{"compound": "NaCl-type SnSe", "system": "P_Sn center, 1 out of 16", "method": "DFT-HSE06", "remark": "doubtful: it includes the strain energy of another functional's geometry", "energy of substitution [eV]": 1.89}
{"compound": "ordered Zr0.5Ti0.5Se1.5Te0.5", "space_group": "P3m1, no. 156", "system": "Ga_Ti center, 1 out of 4", "method": "rVV10", "energy of substitution [eV]": 2.23}
{"compound": "BeAg2SiTe4", "space_group": "I-4", "system": "Fe substituting for Si, 1 in 4", "method": "DFT-PBEsol", "energy of substitution [eV]": 1.09}
{"compound": "SnGe5", "space_group": "C2221, no. 20", "system": "Ga_Ge center (site 2 of 4), 1 out of 20", "method": "BEEF-vdW", "remark": "doubtful: it includes the strain energy of another functional's geometry", "energy of substitution [eV]": 0.02}
{"compound": "TiMoSe3Te", "space_group": "P3m1, no. 156", "system": "S_Se center (site 2 of 3), 1 out of 12", "method": "DFT-HSE06", "remark": "doubtful: it includes the strain energy of another functional's geometry", "energy of substitution [eV]": -0.15}
{"compound": "NbPt6In", "space_group": "P4/mmm, no. 123", "system": "Ta_Nb center, 1 out of 4", "method": "DFT-HSE06", "energy of substitution [eV]": -0.37}
{"compound": "TaB2", "space_group": "P-3m1, no. 164", "system": "Lu_Ta center, 1 out of 18", "method": "DFT-HSE06", "remark": "doubtful", "energy of substitution [eV]": -0.92}
{"compound": "Sc2Cu2Zn", "space_group": "P4/mbm", "system": "In substituting for Zn, 1 in 6", "method": "SG4", "remark": "doubtful: it includes the strain energy of another functional's geometry", "energy of substitution [eV]": -0.76}
{"compound": "Mg2GeO4", "space_group": "Fd-3m, no. 227", "system": "C_O center, 1 out of 32", "method": "DFT-PBEsol", "energy of substitution [eV]": 8.09}
{"compound": "TiSi2", "space_group": "P3212, no. 153", "system": "Ag_Ti center, 1 out of 9", "method": "DFT-r2SCAN", "energy of substitution [eV]": 3.36}
{"compound": "ordered Ta1.6Nb0.4C", "space_group": "P-1, no. 2", "system": "Mn_Ta center (site 1 of 4), 1 out of 16", "method": "DFT-HSE06", "energy of substitution [eV]": 2.21}
{"compound": "chalcopyrite ZnSnAs2", "space_group": "I-42d, no. 122", "system": "Pd_Sn center, 1 out of 8", "method": "DFT-HSE06", "remark": "doubtful", "energy of substitution [eV]": 1.65}
{"compound": "Ga2AlPAs2", "space_group": "C2, no. 5", "system": "Pb_Ga center (next to 3 As and 1 P), 1 out of 12", "method": "DFT-r2SCAN", "energy of substitution [eV]": 2.11}
{"compound": "AuAg2In", "space_group": "I-4m2, no. 119", "system": "Cd_In center, 1 out of 8", "method": "PET-OMAD-S (machine-learned potential)", "energy of substitution [eV]": -0.02}
{"compound": "Ga7P3As4", "space_group": "R3, no. 146", "system": "Hg_Ga center (site 3 of 3), 1 out of 14", "method": "DFT-HSE06", "remark": "doubtful: it includes the strain energy of another functional's geometry", "energy of substitution [eV]": 2.23}
{"compound": "TiVRu", "space_group": "I4mm, no. 107", "system": "W_Ti center, 1 out of 9", "method": "optB88-vdW", "remark": "doubtful: it includes the strain energy of another functional's geometry", "energy of substitution [eV]": 0.76}